First-principles data

Compound; Symmetry; Case; Theory; Remark; Result
bond cleavage in adsorbed SiH2OH yielding SiHOH* + H* on the Mo/Si termination of tetragonal MoSi2(110); -; -; harmonic transition-state theory on r²SCAN+rVV10//rev-vdW-DF2; the same calculation in rev-vdW-DF2 missed its lab check on barriers; "base-10 logarithm of the forward reaction rate constant in s⁻¹ at 200 °C 4.5; base-10 logarithm of the forward reaction rate constant in s⁻¹ at 300 °C 6.1; base-10 logarithm of the forward reaction rate constant in s⁻¹ at 400 °C 7.2; lg(k_rev/s⁻¹) at 300 °C, site-normalised, unit coverages 3.6"
indium gallium zinc oxide; P2/m; nearest-neighbor Sn_Ga–Zn_Ga pair, Ga and Zn ordered in rows, charge +1, spin 1/2, about C1 symmetry, nucleus: Zn with 4 O at 1.93 to 1.97 Å, 2.54 Å from the atom with the most spin; PBEsol on HSE06 geometries; -; "quadrupole coupling constant of ⁶⁷Zn -5.18 MHz; spin density integrated over the atom's Voronoi cell 0.029 electrons"
otherwise hydrogen-terminated Si(111) surface; -; band of the Si-H stretch of SiH bonded to three Si (2 modes per cell) beside the reacting site before the step SiHCl3(g) → SiHCl2* + Cl* (at two neighbouring top atoms (bare Si and bare Si)), 1.2 nm² supercell; rev-vdW-DF2; -; intensity-weighted band center in the harmonic approximation 2072 1/cm
divanadium nitride; P-31m; Ag impurity, rich limits from the elemental reference phases or the onset of spontaneous vacancy formation, neglecting secondary compound phases; optB86b-vdW on r²SCAN geometries; not checked against measurements; "V-rich equilibrium activation enthalpy of interstitial diffusion, with its most stable site as the zero of energy 4.02 eV; N-rich equilibrium activation enthalpy of interstitial diffusion, with its most stable site as the zero of energy 5.66 eV"
reaction MoCp2Cl2* → MoCp2Cl* + Cl* on Mo(110) precovered with 11.4 Si per nm²; -; 1.75 nm² surface supercell; optB88-vdW//rev-vdW-DF2; the same calculation in rev-vdW-DF2 missed its lab check on clean surfaces' barriers; TS energy vs. gas-phase reactant -1.05 eV
clean anatase TiO2(101) surface; -; "Cl atom (bonded to Mo, and to Ti of the surface; Cl-Mo 2.86 Å, Cl-surface Ti 2.39 Å) of intact adsorbed MoOCl4, θ = 0.86 nm⁻²"; r²SCAN+rVV10; "partly dissociated, with a bond stretched by over 18%; at best metastable, as a reacted form is lower"; height relative to the topmost heavy atom of the surface before adsorption 1.5 Å
tetragonal germanium(IV) oxide; -; Zn_Ge defect, charge +1, spin 3/2, about C2h symmetry, nucleus: O with 3 Ge at 1.89 to 1.90 Å, 2.62 Å from the atom with the most spin, mean of 4 alike; hybrid DFT (HSE06); -; "¹⁷O principal hyperfine coupling constant (smallest in magnitude) 0.55 MHz; ¹⁷O principal hyperfine coupling constant (middle by magnitude) 0.74 MHz; ¹⁷O A-tensor eigenvalue of largest magnitude -5.30 MHz; core-polarisation term of the isotropic ¹⁷O HFCC 1.67 MHz"
H3O⁺-assisted hydrolysis of Cd(OH)(H2O)2–TeH (a cluster mimicking CdTe) at the Cd–Te bond in water; -; 3 additional explicit water molecules, 1 M etchant, hydrolysis; ωB97M-V/C-PCM//B3LYP-D4; "this method missed its lab check; the change with temperature is unreliable; the metal has fewer neighbors than in many solids, so may react far more easily than its film; the metal may hold too few waters; ωB97M-V's barriers on metals are below measured ones"; "log10 of the pseudo-first-order Eyring rate constant per bond in s⁻¹ at 80 °C and 1 mol/L etchant 6.9; log10 of the pseudo-first-order Eyring rate constant per bond in s⁻¹ at 160 °C and 1 mol/L etchant 8.4"
one phosphorus atom on suspended monolayer 1H-WS2 with a single top-side sulfur vacancy; -; -; r²SCAN+rVV10; "r2SCAN+rVV10 missed the one such barrier measured; bonds of the sheet break open; new bonds form within the sheet; a lower path may be missing"; "relative energy ΔE at the permeation TS (vs. free atom) 2.21 eV; energy at the highest point of the path through the sheet, relative to an adatom on the pristine sheet 2.79 eV"
bare m-HfO2(-111); -; reaction MeOH → OMe* + H* (dissociative adsorption), 1.31 nm² surface cell; transition-state theory on RPBE//r²SCAN+rVV10; r2SCAN+rVV10 missed its lab check on barriers; "common logarithm of the rate coefficient in s⁻¹ for reaction from the adsorbed state at T = 100 °C 9.6; common logarithm of the rate coefficient in s⁻¹ for reaction from the adsorbed state at T = 200 °C 10.2; common logarithm of the rate coefficient in s⁻¹ for reaction from the adsorbed state at T = 300 °C 10.6; common logarithm of the rate coefficient in s⁻¹ for reaction from the adsorbed state at T = 400 °C 10.9"
Σ3 (112)[1-10] symmetric tilt CSL boundary in CsCl-type NiAl with Ni substituted by Ta; -; solute concentration at the boundary of 1 atom/0.80 nm²; DFT (r2SCAN); not checked against measurements; as-cleaved fracture-surface segregation energy relative to substitutional solute in bulk NiAl (negative = attractive) -0.69 eV
elementary step *CH3OH → *CH2OH + *H on Rh(111) in the presence of 1.9 adsorbed MeCp per nm²; -; 1.57 nm² surface supercell; harmonic transition-state theory on r²SCAN+rVV10//rev-vdW-DF2; "the same calculation in rev-vdW-DF2 missed its lab check on clean surfaces' barriers; any barrier to entering the layer is left out; the slab's lower magnetic state isn't used"; log10 of the reactive sticking probability at 300 °C, assuming no blocking by the layer -2.3
amorphous In-Ga oxide (In:Ga = 1:1); -; "In atom (bonded to 5 O; to 4 O without the defect; 3.93 Å from the defect) at interstitial H (charge -1; as H on metal; nearest metals In at 1.8 Å, In at 2.0 Å, Ga at 3.1 Å, Ga at 3.5 Å and Ga at 3.7 Å)"; DFT (r2SCAN); "such values missed their lab check, which had only other elements; a learned potential made the glass; usually not the lowest form at this charge"; "¹¹⁵In NQCC (C_Q) -229 MHz; asymmetry parameter of the nuclear quadrupole interaction 0.86"
amorphous phase of Si2N2O; -; reaction Si-O + CH3OH → Si-OCH3 + H-O of one molecule with one Si-O bond, at a typical Si–O–Si linkage of 114°, breaking bond 1.64 Å, target Si bonded to 1 O and 3 N, leaving O to 2 Si; transition-state theory on r²SCAN+rVV10; "not checked against measurements; a learned potential made the glass; other bonds change too; may be several orders of magnitude too high; includes the molecule's move from another atom, where it may react more easily; the attacked bond doesn't fully break; a higher saddle may lie on the way; no tunnelling or back reaction"; common logarithm of the rate constant in s⁻¹ at T = 25 °C, given a molecule neighboring the bond -15.2
monoclinic HfO2(010) between TiN(001) electrodes; -; "O atom (bonded to 3 Hf at 1.97 to 2.78 Å; 3.0 Å from the defect's centre; 4.5 Å into the monoclinic HfO2(010) from the electrode's outer plane) at interstitial O (4.1 Å into the monoclinic HfO2(010) from the electrode's outer plane) in a stack"; PBEsol ΔSCF on r²SCAN geometries; "atoms' shifts narrowly missed their lab check; one small model of the interface; the stack has a lower, rebuilt form; includes a wider rearrangement of the stack; atoms move off their sites"; "O 1s core-level shift relative to the same atom in the defect-free structure -0.73 eV; ΔE_B^initial(O 1s) vs. the same atom without the defect -0.82 eV; contribution of final-state screening to the oxygen 1s XPS shift compared with the same atom without the defect 0.09 eV"
amorphous In-Ga oxide (In:Ga = 2:1); -; "In atom (with a share of the trapped electrons; neighbours O at 2.13, 2.19 and 2.40 Å; nearest metal In at 3.12 Å; 4.07 Å from the defect) at an O vacancy holding one H (charge -1; as H on metal; the missing O was bonded to 4 In; nearest metals In at 2.0 Å, In at 2.2 Å, In at 2.4 Å, In at 2.6 Å and Ga at 3.4 Å)"; DFT (r2SCAN); "not checked against measurements; a learned potential made the glass; it may ionize in a larger cell; metals trap two of the electrons, and in HSE06 such forms are almost never as stable as charge +1; includes a lasting rearrangement of the glass; without the cell's charged background, about 0.2 eV higher per unit of positive charge; with the core hole its sign may differ"; "initial-state In 1s core-level shift (CLS) from the mean In binding energy in the defect-free film 0.23 eV; initial-state indium 1s core-electron binding energy minus that of the same atom without the defect -0.13 eV"
wurtzite aluminium nitride; P6_3mc; nearest-neighbor Sc_Al–Y_Al pair, ground-state configuration in each charge state; hybrid DFT (HSE06); "the pair may not be bound; a charge isn't stable at this strain; not checked against measurements"; formation enthalpy change of the defect in charge state +1 with +2% equibiaxial strain in the (001) plane, Fermi energy at the valence-band edge -800 meV
corundum (aluminum(III) oxide); -; nearest-neighbor Ga_Al–La_Al pair, charge +1, spin 1/2, about C1 symmetry, nucleus: Al with 6 O at 1.85 to 1.98 Å, 1.87 Å from the atom with the most spin; PBEsol on HSE06 geometries; -; "²⁷Al quadrupolar coupling constant -2.62 MHz; spin density integrated over the atom's Voronoi cell -0.004 electrons"
H at an interstitial site in amorphous In-W-Zn oxide (In:W:Zn = 3:1:2 at. ratio); -; mean of the values at the individual sites; HISS; "a learned potential made the glass; leaves out levels buried in the valence band, so may be too shallow"; occupied KS level of H measured from the conduction-band minimum, q = -1 -3.44 eV
extra O atom at an interstitial site near the amorphous HfO2/amorphous InGaZn4O7 interface; -; a-HfO2, 0.1 Å from interface 2, 1 O (q = +2) or 2 Hf + 1 In (q = -2) neighbors, E_F at a-InGaZn4O7 VBM, chemical potential from the O2 molecule; HISS; "one site in one model; the defect moves or rebonds away from this site; its depth differs with its charge; not checked against measurements"; E^f (q = -1) 3.87 eV
wurtzite BeO; P63mc; Ti migration by the interstitial mechanism, path: the lowest for long-range travel within one plane, charge +2; DFT (r2SCAN); "the supercell may bias an open shell's anisotropy; not checked against measurements"; "activation energy for migration under hydrostatic strain, volume change -1.5% 1.206 eV; activation energy for migration under hydrostatic strain, volume change +1.5% 1.229 eV; hopping barrier for (001) biaxial strain of -2% 1.000 eV; hopping barrier for (001) biaxial strain of +2% 1.332 eV; diffusion barrier for the most favourable orientation under uniaxial [100] loading, strain -1% 1.148 eV; diffusion barrier for the most favourable orientation under uniaxial [100] loading, strain +1% 1.200 eV"
gaseous Pd(OH)(hfac)⁺; -; doublet, cation of: (hexafluoroacetylacetonato)(hydroxo)palladium; B2GP-PLYP-D3(BJ)//ωB97X-D3(BJ); -; change in electronic energy from doublet to quartet 0.53 eV
an extra Ir atom in amorphous SiO2 of ordinary density, built by bond switching; -; charge 0, mean over cells' lowest sites; DD-PBE0 on r²SCAN geometries; "not checked against measurements; the glass is a bond-switching model"; solution energy relative to a free Ir atom -1.41 eV
monoclinic zirconium(IV) oxide; P2_1/c; Cl_O defect, O site, CN = 3 (Zr), d_avg = 2.09 Å, M = 0 μB (q = +3), 1 μB (q = +2), metastable at q = +2; DD-r²SCAN; "it has rearranged away from the named sites; the same atoms are lower as another defect; one charge is never the lowest (negative U); such values missed their lab check"; relaxation energy in charge state +2, from the equilibrium geometry of charge state +3 3.70 eV